Computed values

With LAK on r2SCAN geometries, we obtain for an O atom (bonded to 2 In, 1 Ga and 1 Zn at 1.87 to 2.18 Å) in low-density amorphous InGaZnO4 (5.24 g/cm³) (defect-free, quenched sample 4) (remark: such values missed their lab check; a learned potential made the glass; the sign means little, as η is near 1) an electric quadrupole coupling constant C_Q of the O-17 nucleus of 1.86 MHz.